BiSb in R3m
functional: PET-OMAD-S (machine-learned potential)
shear modulus (Hill average): 22.00 GPa
Young's modulus (Hill average): 55.75 GPa
elastic constant C11: 76.50 GPa
elastic constant C12: 25.08 GPa
elastic constant C13: 27.30 GPa
elastic constant C33: 51.66 GPa